HfO2 (010) (Pbca)/cubic Cu (100) interface by r2SCAN+rVV10 (remark: this method missed its lab check) => static permittivity of the film's bulk crystal along the normal 22.4, electronic permittivity of the film's bulk crystal along the normal 4.88
hexagonal AlN (10-10)/cubic Mo (110) interface by r2SCAN+rVV10 (remark: this method missed its lab check) => static permittivity of the film's bulk crystal along the normal 7.74, electronic permittivity of the film's bulk crystal along the normal 4.19
orthorhombic LaLuO3 (100)/hexagonal WC (10-10) interface by r2SCAN+rVV10 (remark: this method missed its lab check) => static permittivity of the film's bulk crystal along the normal 25.0, electronic permittivity of the film's bulk crystal along the normal 4.44
Ia-3 Y2O3(110) on Im-3m Mo(110) by r2SCAN+rVV10 (remark: this method missed its lab check) => static permittivity of the film's bulk crystal along the normal 12.5, electronic permittivity of the film's bulk crystal along the normal 3.78
F-43m BN(110) on Fm-3m TiN(100) by r2SCAN+rVV10 (remark: this method missed its lab check) => static permittivity of the film's bulk crystal along the normal 6.94, electronic permittivity of the film's bulk crystal along the normal 4.47
monoclinic Al2O3 (100)/hexagonal WC (10-10) interface by r2SCAN+rVV10 (remark: this method missed its lab check) => static permittivity of the film's bulk crystal along the normal 8.03, electronic permittivity of the film's bulk crystal along the normal 3.01
P21/c HfO2(10-1) on Fm-3m Ir(100) by r2SCAN+rVV10 (remark: this method missed its lab check) => static permittivity of the film's bulk crystal along the normal 16.1, electronic permittivity of the film's bulk crystal along the normal 4.43
orthorhombic Si2CN4 (100)/cubic Ag (111) interface by r2SCAN+rVV10 (remark: this method missed its lab check) => static permittivity of the film's bulk crystal along the normal 5.17, electronic permittivity of the film's bulk crystal along the normal 2.85
tetragonal HfO2 (001) (distorted by relaxation)/tetragonal MoO2 (001) interface by r2SCAN+rVV10 (remark: this method missed its lab check) => static permittivity of the film's bulk crystal along the normal 16.9, electronic permittivity of the film's bulk crystal along the normal 4.48
orthorhombic LaLuO3 (100)/cubic VN (100) interface by r2SCAN+rVV10 (remark: this method missed its lab check) => static permittivity of the film's bulk crystal along the normal 25.0, electronic permittivity of the film's bulk crystal along the normal 4.44